Calculations on CH₃CHNCH₃ adsorbed on RhAl(110) exposing both Al and Rh atoms with r²SCAN+rVV10//rev-vdW-DF2 (remark: the same calculation in rev-vdW-DF2 missed its lab check on binding energies) yield a Gibbs adsorption energy within the harmonic approximation at 200 °C and 10 Pa of 0.12 eV, a Gibbs adsorption energy within the harmonic approximation at 300 °C and 10 Pa of 0.41 eV and a Gibbs adsorption energy within the harmonic approximation at 400 °C and 10 Pa of 0.69 eV.
Calculations on the gas-phase protolysis MoCl4 + HI → MoCl3I + HCl with PW6B95-D3(BJ)//ωB97X-D3(BJ) (remark: the same calculation in ωB97M-V missed its lab check on activation energies) yield a ΔH‡(298 K) relative to separated reactants on the triplet surface of 50.9 kJ mol⁻¹.
With HSE06 on r²SCAN geometries, we obtain for a Zn atom (neighbours O at 2.00, 2.00, 2.02 and 2.36 Å; nearest metal Zn at 2.73 Å; 2.25 Å from the defect) with the most spin in its sphere at an O vacancy (charge +1; the missing O was bonded to 4 Zn; nearest metals Zn at 1.8 Å, Zn at 2.2 Å, Zn at 2.2 Å, Zn at 2.5 Å and Zn at 3.3 Å) in Ga-Zn-O in the amorphous phase (Ga:Zn at. ratio 1:2) (remark: a learned potential made the glass; it may ionize in a larger cell; this form is never the stable one in HSE06) an atomic s spin population ρs in the PAW sphere of 0.049 electrons, a spin-up minus spin-down p occupancy of the atom's PAW sphere of 0.026 electrons and a d-projected spin population within the atomic PAW sphere of 0.011 electrons.
Calculations on the gas-phase reaction CrO → Cr + O with ωB97M(2)//PBE0-D3(BJ) (remark: not checked against measurements) yield a bond dissociation energy at 298 K (as an enthalpy) of 467.9 kJ mol⁻¹.
Calculations on a Hf atom (bonded to 4 I, and to 4 Mo of the surface) of intact adsorbed HfI4 on pristine Mo(110) (surface coverage 0.89 nm⁻²) with r²SCAN+rVV10 (remark: partly dissociated, with a bond stretched by over 18%) yield a minimum Hf–I bond length of 2.86 Å, a Hf-I bond length (max) of 3.16 Å, a shortest Hf–Mo_surf bond distance of 2.73 Å, a largest Hf(adsorbate)–Mo(surface) bond distance of 3.15 Å and a z − z(top heavy atom of the adsorbate-free surface) of 2.2 Å.
Calculations on the aqueous cleavage of the Sn-O bond of Sn(OH)3-OZn(OH)(H2O)2 (a cluster model of an oxide of In, Ga, Zn or Sn, such as IGZO or ITO) by HF2⁻ (3 additional explicit water molecules, 1 M etchant, pathway in which the metal first binds the incoming group) with ωB97M-V/SMD//B3LYP-D4 (remark: this method missed its lab check; the metal has fewer neighbors than in many solids, so may react far more easily than its film; the metal may hold too few waters; ωB97M-V's barriers on metals are below measured ones; forms with a further bridge, which can be much lower, were left out) yield a gas-phase electronic term ΔE‡_gas of the Gibbs energy of activation at 25 °C of 94.3 kJ mol⁻¹, a continuum solvation term of the activation Gibbs energy ΔG‡ at 25 °C of -26.5 kJ mol⁻¹, a ZPE part of the Gibbs barrier (25 °C) of -0.7 kJ mol⁻¹, a ΔH‡_thermal (25 °C, excl. ZPE) of -2.0 kJ mol⁻¹ and an entropy correction (-TΔS) to the Gibbs activation energy at 25 °C of 1.7 kJ mol⁻¹.
With CCSD(T)//ωB97X-D3(BJ), we obtain for the gas-phase dissociative electron attachment e⁻ + Pd(allyl)(OH) → Pd(OH) + allyl⁻ (remark: not checked against measurements) a thermodynamic energy threshold E_thr at 0 K of 2.58 eV.
With ωB97M-V/C-PCM//B3LYP-D4 with no outer waters, we obtain for the aqueous equilibrium [In(H2O)6]³⁺ + C3H6NO2⁻ ⇌ [In(C3H6NO2)(H2O)4]²⁺ + 2 H2O (ligand, in any protonation state: L-alaninate) (remark: the same calculation in ωB97M-V/SMD missed its lab check) a log stability constant (log₁₀ K) at 25 °C of 27.3.
Calculations on the elementary step CHCHCH(O)CHCCC* + O* → CCHCH(O)CHCCC* + OH* on Ru(101̄1) with RPBE//rev-vdW-DF2 (remark: not checked against measurements) yield a ΔE of reaction with adsorbates at infinite separation of -0.09 eV.
With PBE0-D3(BJ)/SMD//B3LYP-D4, we obtain for the aqueous cleavage of the Zn-O bond of Zn(OH)(H2O)2-OZn(OH)(H2O)2 (a cluster model of an oxide of In, Ga, Zn or Sn, such as IGZO or ITO) by acid hydrolysis with H3O⁺ (3 additional explicit water molecules, 1 M etchant, hydrolysis) (remark: this method missed its lab check; includes the metal's uptake of water; the metal may hold too few waters; forms with a further bridge, which can be much lower, were left out) a ΔG‡ (Zn–O cleavage, 25 °C, vs. separated reactants) of -22.4 kJ mol⁻¹ and a ΔGPC relative to isolated reactants (T = 25 °C) of -49.5 kJ mol⁻¹.
Calculations on an O atom (bonded to 4 Ga at 1.87 to 2.16 Å; 5.4 Å into the β-Ga2O3 from the interface) in a stack of amorphous SiO₂ on the (010) surface of β-Ga₂O₃ with DFT-HSE06 (remark: one small model of the interface) yield an IAO-derived net atomic charge q(O) in the ground state of -0.74 e.
Calculations on the reaction H* + Br* → HBr(g) (recombinative desorption) at neighbouring atoms of two dimers in one row (Si-H and Ge-Br) on Si(001)-(2×1) with all other surface sites capped by H (2.36 nm² supercell) with r²SCAN+rVV10 yield a difference in zero-point energy between the separated products and the reactant state (products minus reactant) of -0.08 eV.
With ωB97X-D3(BJ), we obtain for gaseous Zr(CH3)Cl3 a μ of 1.37 D.
Calculations on H2 adsorbed on methylated amorphous SiO2 (a model of SiOCH), with 2.8 Si-CH3 and 1.4 OH per nm², carrying the product of Ru(chd)(CO)3 → Ru(chd)(CO)2* + CO (surface cell area 1.45 nm²) with transition-state theory on r²SCAN+rVV10 (remark: not checked against measurements; one patch of a glass that a learned potential made; the slab may have a lower form) yield a base-10 logarithm of the Arrhenius A factor for non-dissociative desorption in s⁻¹ at 250 °C of 12.2, a log10 k_des (k_des in s⁻¹) for desorption of the intact molecule at 150 °C of 12.3, a log10 k_des (k_des in s⁻¹) for desorption of the intact molecule at 250 °C of 12.3, a log10 k_des (k_des in s⁻¹) for desorption of the intact molecule at 350 °C of 12.3 and a log10 k_des (k_des in s⁻¹) for desorption of the intact molecule at 450 °C of 12.2.
With ωB97M-V//ωB97X-D3(BJ), we obtain for gaseous WOCl (name: chlorooxotungsten) (remark: not checked against measurements) an IP_vert of 9.11 eV, an adiabatic ionization energy of 8.53 eV and an electron affinity (vertical) of 1.88 eV.
Calculations on an In atom (bonded to 5 O and 1 H; to 6 O without the defect; 2.09 Å from the defect) at an O vacancy holding one H (charge +1; as H on metal; the missing O was bonded to 3 In and 1 Zn; nearest metals Zn at 1.8 Å, In at 2.2 Å, In at 2.3 Å, In at 2.5 Å and Zn at 3.0 Å) in amorphous InGaZnO4 with HSE06 on r²SCAN geometries (remark: such values missed their lab check, which had only other elements; a learned potential made the glass) yield a C_Q(¹¹⁵In) of -235 MHz.